First-principles data

Calculations on the Va$_\text{O}$-Al$_\text{Zr}$ associate in m-zirconium(IV) oxide (charge 0, spin 1/2, on the O site with 3 Zr at a mean 2.09 Å, about C1 symmetry, nucleus: Zr with 6 O at 2.04 to 2.26 Å, with the most spin) with DD-PBE0 on HSE06 geometries (remark: hardly checked against measurements for such a metal; much of the isotropic part may be the PAW potential's error; the isotropic part is numerically unsure by about 3 MHz; the orbital term is left out, and may be large; the isotropic part lacks core polarization) yield an isotropic component of the ⁹¹Zr hyperfine tensor of -94.4 MHz.